Simulation summary

Compound	Symmetry	Method	Remark	Formation energy [eV per atom]
OF2	P42/mnm, #136	rev-vdW-DF2	-	0.4
Fe6Co2PtNi	P4mm, #99	rVV10	doubtful: it includes the strain energy of another functional's geometry	0.0
CoAl4Ni2Cu	P4mm, #99	hybrid DFT (HSE06)	-	-0.6
Fe6GaGe	P4/mmm, #123	DFT (r2SCAN)	-	-0.1
ordered W0.75Mo0.25O3	I4mm, #107	hybrid DFT (HSE06)	-	-2.1
Mn2FePtPd2	P4mm, #99	DFT-PBEsol	not the ground state	-0.1
Sc2Rh4PbAl	P4/mmm, #123	MACE-MPA-0 (machine-learned potential)	-	-0.8
WGe2	I4/mmm, #139	SCAN+rVV10	-	0.0
AlTeF	P-1, #2	vdW-DF	doubtful: it includes the strain energy of another functional's geometry	-1.8
Cd2Zn2SeTe3	P3m1, #156	DFT (r2SCAN)	-	-0.6
HfZr2Co9	R-3m	DFT (r2SCAN)	-	-0.1
ordered As2Se0.5S0.5	P-3m1, #164	r2SCAN+rVV10	-	0.0